crystal  space group  theory  remark  result
RhIrMnTa  I-4m2  LDA  -  magnetic moment 0.0 μB per atom
PdTa3  Cmcm  PET-OMat-S (machine-learned potential)  without LO-TO splitting  maximum zone-center phonon frequency (no LO-TO splitting) 178 cm^-1